rhombohedral IrNb3(PO4)6 (R3, no. 146) was studied in r2SCAN meta-GGA, where its number of 5d electrons per iridium atom in filled states equals 7.0, its barycentre of the filled part of the Ir 5d band referenced to the valence band edge E_v equals -1.84 eV, its number of 4d electrons per niobium atom in filled states equals 2.5, its barycentre of the filled part of the Nb 4d band referenced to the valence band edge E_v equals -6.76 eV, its number of 3p electrons per phosphorus atom in filled states equals 1.0 and its barycentre of the filled part of the P 3p band referenced to the valence band edge E_v equals -7.37 eV.
Within r2SCAN+rVV10, CuHgSCl (Pmma) is found to have a number of 3p electrons per chlorine atom in filled states of 5.7 and a barycentre of the filled part of the Cl 3p band referenced to the valence band edge E_v of -3.70 eV.
BiAmV2O8 (I-4m2) was studied in r2SCAN meta-GGA, where its number of 5f electrons per americium atom in filled states equals 6.1, its barycentre of the filled part of the Am 5f band referenced to the valence band edge E_v equals -0.60 eV, its number of 3d electrons per vanadium atom in filled states equals 2.9, its barycentre of the filled part of the V 3d band referenced to the valence band edge E_v equals -4.91 eV, its number of 2p electrons per oxygen atom in filled states equals 4.8 and its barycentre of the filled part of the O 2p band referenced to the valence band edge E_v equals -3.95 eV.
Ba2Fe2As4O11 (I4/mcm) was studied in r2SCAN+U, where its number of 5p electrons per barium atom in filled states equals 5.9, its barycentre of the filled part of the Ba 5p band referenced to the valence band edge E_v equals -10.70 eV, its number of 3d electrons per iron atom in filled states equals 5.7, its barycentre of the filled part of the Fe 3d band referenced to the valence band edge E_v equals -5.36 eV, its number of 4s electrons per arsenic atom in filled states equals 1.3 and its barycentre of the filled part of the As 4s band referenced to the valence band edge E_v equals -6.91 eV.
tetragonal MgPt7As2 (I4/mmm, no. 139) was studied in r2SCAN meta-GGA, where its number of 5d electrons per platinum atom in filled states equals 9.0, its barycentre of the filled part of the Pt 5d band referenced to the Fermi energy equals -3.39 eV, its number of 4s electrons per arsenic atom in filled states equals 1.6, its barycentre of the filled part of the As 4s band referenced to the Fermi energy equals -12.58 eV, its number of 4p electrons per arsenic atom in filled states equals 3.4 and its barycentre of the filled part of the As 4p band referenced to the Fermi energy equals -5.69 eV.
layered antiperovskite Li7O2Br3 was studied in r2SCAN meta-GGA, where its number of 2p electrons per oxygen atom in filled states equals 5.5, its barycentre of the filled part of the O 2p band referenced to the valence band edge E_v equals -0.65 eV, its number of 4p electrons per bromine atom in filled states equals 5.7 and its barycentre of the filled part of the Br 4p band referenced to the valence band edge E_v equals -2.56 eV.
Within r2SCAN meta-GGA, tetragonal La2Pd3AuGa4 (P-4m2, no. 115) is found to have a number of 5d electrons per lanthanum atom in filled states of 2.0, a barycentre of the filled part of the La 5d band referenced to the Fermi energy of -2.41 eV, a number of 4f electrons per lanthanum atom in filled states of 0.2, a barycentre of the filled part of the La 4f band referenced to the Fermi energy of -1.80 eV, a number of 4d electrons per palladium atom in filled states of 9.2 and a barycentre of the filled part of the Pd 4d band referenced to the Fermi energy of -3.38 eV.
monoclinic In4Sn3Bi2 (C2/m, no. 12) was studied in r2SCAN+rVV10, where its number of 5p electrons per tin atom in filled states equals 2.4, its barycentre of the filled part of the Sn 5p band referenced to the Fermi energy equals -2.98 eV, its number of 6s electrons per bismuth atom in filled states equals 1.8, its barycentre of the filled part of the Bi 6s band referenced to the Fermi energy equals -10.77 eV, its number of 6p electrons per bismuth atom in filled states equals 3.0 and its barycentre of the filled part of the Bi 6p band referenced to the Fermi energy equals -2.70 eV.
Within r2SCAN+rVV10, (NHXeSF5)(AsF6) (P-1) is found to have a number of 1s electrons per hydrogen atom in filled states of 0.3, a barycentre of the filled part of the H 1s band referenced to the valence band edge E_v of -5.87 eV, a number of 5p electrons per xenon atom in filled states of 4.9, a barycentre of the filled part of the Xe 5p band referenced to the valence band edge E_v of -2.48 eV, a number of 3p electrons per sulfur atom in filled states of 1.2 and a barycentre of the filled part of the S 3p band referenced to the valence band edge E_v of -8.42 eV.
Within r2SCAN meta-GGA, Pu2Au3Al4Si2 (Cmmm) is found to have a number of 6d electrons per plutonium atom in filled states of 2.5, a barycentre of the filled part of the Pu 6d band referenced to the Fermi energy of -3.08 eV, a number of 5f electrons per plutonium atom in filled states of 5.4, a barycentre of the filled part of the Pu 5f band referenced to the Fermi energy of -1.12 eV, a number of 5d electrons per gold atom in filled states of 9.5 and a barycentre of the filled part of the Au 5d band referenced to the Fermi energy of -6.04 eV.
monoclinic BaPdZn11 (C2/m, no. 12) was studied in r2SCAN meta-GGA, where its number of 5p electrons per barium atom in filled states equals 6.0, its barycentre of the filled part of the Ba 5p band referenced to the Fermi energy equals -13.20 eV, its number of 4d electrons per palladium atom in filled states equals 9.6, its barycentre of the filled part of the Pd 4d band referenced to the Fermi energy equals -3.42 eV, its number of 3d electrons per zinc atom in filled states equals 10 and its barycentre of the filled part of the Zn 3d band referenced to the Fermi energy equals -7.58 eV.
orthorhombic WCrCoIr (Pmmm, no. 47) was studied in r2SCAN meta-GGA, where its number of 5d electrons per tungsten atom in filled states equals 5.0, its barycentre of the filled part of the W 5d band referenced to the Fermi energy equals -3.17 eV, its number of 3d electrons per chromium atom in filled states equals 5.1, its barycentre of the filled part of the Cr 3d band referenced to the Fermi energy equals -2.05 eV, its number of 3d electrons per cobalt atom in filled states equals 7.8 and its barycentre of the filled part of the Co 3d band referenced to the Fermi energy equals -1.99 eV.